Calculated properties

According to PBEsol (partly with r2SCAN force constants) + T-matrix, substitutional Ta on the C site in 4H-SiC (P6_3mc, #186) (4H, C k site, +1 charge state, off-center Ta) (remark: not checked against measurements; the defect's scattering is probably a little low; a charged defect's resonance can depend on the cell's size; from a small supercell, whose images affect the defect strongly) has a lowest resonance frequency in phonon scattering from the phase shifts, including broad resonances of 3.4 THz.